Simulation summary

Task: estimate the ωB97M-V//ωB97X-D3(BJ) result for the gas-phase reaction Si(CH3)3(OCH3) + cyclo[NHSiH2NHSiH2] → Si(CH3)3(NHSiH2NHSiH2OCH3) (second reactant: a molecular model of a silazane ring of two Si; surface modeled: silicon nitride).
Answer: Eckart tunnelling correction κ for the highest-energy TS at 100 °C 1, Eckart tunnelling correction κ for the highest-energy TS at 200 °C 1, Eckart tunnelling correction κ for the highest-energy TS at 300 °C 1 and Eckart tunnelling correction κ for the highest-energy TS at 400 °C 1